{"formula": "6.0 nm⁻² HF adsorbed on β-Si3N4(10-10) with 4.5 nm⁻² NH2 and 4.5 nm⁻² NH", "case": "A = 1.32 nm² per surface cell", "xc": "r2SCAN+rVV10", "valence band edge of the top half of the slab, referenced to the vacuum level [eV]": -4.46, "E_LUMO − E_vac for the upper half of the slab [eV]": -0.46}
{"formula": "transition state of the gas-phase ligand exchange Mo(CH2CHCH2)Cp(CO)2 + AlH(CH3)2 → MoHCp(CO)2 + Al(CH2CHCH2)(CH3)2", "case": "elementary reaction 2 of 2 in the spin-singlet route", "xc": "ωB97X-D3(BJ)", "length of the Mo–C bond that is cleaved in the reaction [angstrom]": 3.30, "MBO of the Mo–C bond that breaks in the reaction": 0.09, "length of the Al–H bond that is cleaved in the reaction [angstrom]": 1.84, "MBO of the Al–H bond that breaks in the reaction": 0.28, "d(Mo–H) for the bond formed by the reaction [angstrom]": 1.75, "MBO(Mo–H) for the bond formed during the reaction": 0.61}
{"formula": "fourth transition state in the aqueous cleavage of the Si-Si bond of SiH(NH2)2-SiH3 (a cluster model of silicon-rich nitride) by HF", "case": "3 further explicit waters, etchant at 1 mol/L, associative path; at this point: Si-Si breaks", "xc": "ωB97M-V/SMD//B3LYP-D4", "Wiberg bond index of the Si–Si bond to the leaving group": 0.20, "IAO net charge q(Si) of the central atom [e]": 1.58, "IAO partial charge of the leaving silicon atom [e]": -0.28}
{"formula": "clean W(100)", "case": "one impact of a neutral 25 eV He atom, at normal incidence, lateral offsets 1.81 Å and 1.89 Å from two W atoms at the top, surface at 0 K", "xc": "r2SCAN molecular dynamics", "remark": "one trajectory, not a mean", "off-normal exit angle of the reflected He projectile [°]": 18, "He scattering angle on reflection (0 = undeflected) [°]": 162}
{"formula": "excess boron atom in a-Ti37Al27C36", "case": "in one cell, at the highest saddle of the easiest endless path, with nearby atoms Al 2.06, Al 2.10, Ti 2.20, Al 2.31 Å away, without zero-point energy", "xc": "PBEsol on rescaled r2SCAN geometries", "remark": "not checked against measurements; for H in metallic glasses such barriers are mostly above the measured ones; a learned potential made the glass", "permeation activation energy per atom, referred to the α-rhombohedral B reference state [eV]": 1.48}
{"formula": "bilayer of SnSSe (S-Sn-Se from the bottom) on SnSSe (Se-Sn-S from the bottom) in AcB AcB stacking", "case": "sites labeled bottom to top, uppercase for anions and lowercase for cations", "xc": "LDA", "remark": "not checked against measurements", "total energy minus that of the AcB CbA stacking [meV per unit cell]": -37.56, "interlayer distance between facing atomic planes [angstrom]": 2.617, "rigid-layer shear mode frequency [cm^-1]": 24.9, "layer-breathing phonon frequency with the layers treated as rigid [cm^-1]": 30.5}
{"formula": "boron nitride (BN)", "sg": "F-43m, No. 216", "case": "primary knock-on nitrogen atom, primary knock-on atom with 4 bonds to B, initial kinetic energy 29.7 eV, directed along [1 0.08 0.09], 55° from head-on with a bonded neighbor, aimed 0.5 Å wide of the N atom 3.6 Å ahead, one 184-atom simulation at 0 K", "xc": "r2SCAN", "remark": "not checked against measurements", "trajectory's peak potential energy above that of the defect-free crystal [eV]": 25.94}
{"formula": "AlIr", "sg": "Pm-3m, No. 221", "case": "niobium diffusing by the vacancy mechanism, substitutional on the Ir site, paired with V_Ir", "xc": "RPBE on r2SCAN geometries", "remark": "not checked against measurements; an upper bound; activation energies built on it missed their lab check", "3D migration barrier [eV]": 4.40, "highest transition-state energy among the impurity hops, referenced to the ground-state impurity–vacancy complex [eV]": 3.02}
{"formula": "protonolysis reaction B(CH3)3(g) + HI(g) → BI(CH3)2(g) + CH4(g)", "xc": "r2SCAN-D4//ωB97X-D3(BJ)", "ΔH_rxn at 298 K [kJ mol⁻¹]": -74.0}
{"formula": "In-Ga-Zn oxide (amorphous, 3:1:2 metal atomic ratio)", "case": "hydroxyl's O at interstitial H (charge -1; with two electrons trapped on metals)", "xc": "r2SCAN ΔSCF", "remark": "a learned potential made the glass; without the cell's charged background, about 0.2 eV higher per unit of positive charge; most sites may ionize in a larger cell; some sites aren't minima in HSE06; some sites include a lasting rearrangement of the glass; most sites are probably less stable than at charge +1", "avg. ΔBE(O 1s) (28 sites, vs. mean O BE of the defect-free film) [eV]": 1.29, "O 1s core-level binding energy shift relative to the O average in the defect-free film (minimum over 28 sites) [eV]": 0.42, "O 1s BE shift vs. the defect-free film's O mean (highest of 28 sites) [eV]": 2.40, "average O 1s BE shift for the 8 sites with 2 In and 1 Zn nearest neighbors (vs. the O mean in the defect-free film) [eV]": 1.38, "average O 1s BE shift for the 5 sites with 1 In and 1 Ga nearest neighbors (vs. the O mean in the defect-free film) [eV]": 1.45, "site-averaged O 1s CLS in 1 In + 1 Ga + 1 Zn coordination (3 sites, site BE minus mean O BE in the defect-free film) [eV]": 1.92}
{"formula": "amorphous In-Ga oxide (In:Ga = 1:1)", "case": "O atom (bonded to 2 In and 1 Ga at 1.88 to 2.32 Å), defect-free, quenched sample 7", "xc": "HSE06 on r2SCAN geometries", "remark": "such values missed their lab check; a learned potential made the glass", "C_Q(¹⁷O) [MHz]": 7.45}
{"formula": "α-cristobalite SiO2(101) with a single-silanol density of 4.9 nm⁻²", "case": "band of the bend of NH bonded to N and Ru (mixed with the twist of NH2 bonded to N and Ru; the higher in wavenumber of 2 such; one mode per cell) at the reacting site after the step O-Ru(EtCp)* + N2H4 → O-Ru(NHNH2)* + EtCpH (earlier: Ru(EtCp)(dmpd) binds at O-H and loses dmpd as Hdmpd; dmpd = 2,4-dimethylpentadienyl), A_cell = 1.6 nm²", "xc": "r2SCAN+rVV10", "remark": "such values missed their lab check in r2SCAN+rVV10; the product may have lower forms", "harmonic frequency [cm^-1]": 1401, "harmonic frequency with H replaced by D [cm^-1]": 1082}
{"formula": "V_O near the a-SiO2/1L-MoS2 interface", "case": "4.5 Å into the amorphous SiO2 from interface 1, total charge 0, reaction: Si-Si + H2O → Si-OH + H-Si", "xc": "r2SCAN+rVV10 + transition-state theory with a kT/h prefactor", "remark": "one path at one site in one model; may include a change elsewhere in the stack; the reactants have a lower arrangement; not checked against measurements", "log10(k_forward [s⁻¹]), ZPE included, at 125 °C": -11.2, "log10(k_forward [s⁻¹]), ZPE included, at 400 °C": -1.1}
{"formula": "MoCp(CO)2(NO) adsorbed on Mo(321) precovered with 10.8 NH per nm²", "case": "lateral cell area: 1.67 nm²", "xc": "rev-vdW-DF2", "remark": "this method missed its lab check on clean surfaces; the surface itself rearranges; an adsorbed state may be short-lived; it may split as it lands", "adsorption energy E_ads (negative = bound) [eV]": -1.66}
{"formula": "a free-standing (001) film of 6 cation layers cut from polar orthorhombic (Pca21) ZrO2", "case": "polar axis c, 1×2 cell, with 2 × (OH⁻ added on the positive face and H⁺ added on the negative face), doped with 1 Zn for Zr and 1 O vacancy per 53 Å² cell, dopants in the middle layers", "xc": "r2SCAN+rVV10", "remark": "not checked against measurements; the doped film is only metastable; sensitive to the arrangement of H; the k-mesh can miss a band edge", "ionization potential E_vac − E_VBM at the positively polarized surface [eV]": 6.51, "IP (P⁻ surface) [eV]": 7.12, "electron affinity of the positive polar surface [eV]": 2.57, "electron affinity (negative polarization face) [eV]": 3.19, "calculated band-gap energy (counting any surface states) [eV]": 3.94}
{"formula": "near-interface N_O plus F in an a-HfO2/a-In2O3 stack", "case": "at a depth of 2.3 Å in amorphous In2O3 from interface 1", "xc": "HSE06", "remark": "one site in one model; the glass itself may hold the carrier; includes a wider rearrangement of the stack; this method missed its lab check", "(+4/+3) charge transition level above the a-In2O3 VBM [eV]": 1.71}
{"formula": "dissociation of adsorbed HCOOH into adsorbed COOH and H on PF3-precovered Ir(111) (2.9 PF3 per nm²)", "case": "lateral cell area: 1.03 nm²", "xc": "r2SCAN+rVV10//rev-vdW-DF2", "remark": "the same calculation in rev-vdW-DF2 missed its lab check on clean surfaces' barriers; any barrier to entering the layer is left out", "apparent activation barrier, referenced to the gas-phase reactant [eV]": -0.36}
{"formula": "Si0.5Ge0.5(100)-(2×1):H (one H per dimer atom)", "case": "etch step (*Ge)(*Si)Ge(OH)2 + H2O(g) → (*Ge)Ge(OH)3 + *SiH (H2O breaking the Ge-Si back bond; once the site has reacted with 1 H2O), at the Ge initially bonded to O at 1.79 and 1.80 Å, Si at 2.40 Å and Ge at 2.44 Å, breaking its 2.40 Å bond, 1.22 nm² cell", "xc": "HSE06-D3(BJ)//r2SCAN+rVV10 with a CCSD(T) cluster correction", "remark": "not checked against measurements; one random arrangement of the alloy", "E_ads = E(surface + reactant) − E(surface) − E(reactant) [eV]": -0.44, "product energy minus the sum of the isolated reactant energies [eV]": 0.03}
{"formula": "amorphous GaZnO_x (Ga/Zn = 1/5)", "case": "O atom (of a hydroxyl; neighbours Ga at 1.84 Å (which has 4 O), Zn at 2.03 Å (4 O); H at 0.987 Å; 0.99 Å from the defect) at interstitial H (charge +1; as a hydroxyl; nearest metals Zn at 2.3 Å, Zn at 2.4 Å, Zn at 2.4 Å, Ga at 2.6 Å and Zn at 3.1 Å)", "xc": "r2SCAN with half a core hole", "remark": "such values missed their lab check; a learned potential made the glass; includes a lasting rearrangement of the glass", "shift in the O K-edge absorption threshold with respect to the same atom without the defect [eV]": 2.04, "O K-edge XAS spectral centroid relative to that of the same atom in the absence of the defect [eV]": 1.87}
{"formula": "clean rutile TiO2(110) surface", "case": "etch step SF6(g) → F (on 1 Ti) + SF5 (on 1 O) (SF6 breaking its S-F bond), A = 1.15 nm² per surface cell", "xc": "rev-vdW-DF2//r2SCAN+rVV10", "remark": "not checked against measurements; its electronic state is in doubt; sensitive to the slab's thickness; the saddle may be that of another motion", "activation energy from the adsorbed state [eV]": 1.58, "energy of the TS referenced to the separated reactants [eV]": 1.27, "barrier height for the reverse reaction [eV]": 2.66, "overall barrier (largest rise from any state to a later one) [eV]": 1.58}
{"formula": "CH3CCHC(CH2)O adsorbed on Al/Cu-terminated θ-CuAl2(101)", "xc": "r2SCAN+rVV10//rev-vdW-DF2", "remark": "the same calculation in rev-vdW-DF2 missed its lab check", "energy of formation from CH4(g), H2O(g) and H2(g) [eV]": 5.05}
{"formula": "CH2CHNCH(a) → CHCHNCH(a) + H(a) on the Al-terminated (100) face of NiAl", "xc": "rev-vdW-DF2", "remark": "not checked against measurements", "Δ_rE for separately adsorbed species [eV]": -0.27}
{"formula": "diamond cubic elemental silicon", "case": "tin substitutional neighboring an interstitial nitrogen atom (Sn(Si)–N(i)), net magnetization 0 μB (q = +1), 1 μB (q = 0)", "xc": "r2SCAN", "remark": "from an extrapolated curve; such barriers missed their lab check, and real ones can be far lower", "classical thermal barrier for electron capture from the 1D configuration-coordinate model, starting charge state +1 [eV]": 0.37}
{"formula": "interstitial H in amorphous In-Si oxide (In:Si = 14:1)", "case": "152-atom sample no. 1", "xc": "HSE06 + transition-state theory with r2SCAN prefactors", "remark": "a learned potential made the glass; the activation energy is too high, to judge by measurements on In-Ga-Zn oxides", "log10 of the defect diffusivity in cm²/s, charge +1, 100 °C": -18.4, "log10 of the defect diffusivity in cm²/s, charge +1, 200 °C": -14.8, "log10 of the defect diffusivity in cm²/s, charge +1, 300 °C": -12.5, "log10 of the defect diffusivity in cm²/s, charge +1, 400 °C": -10.9}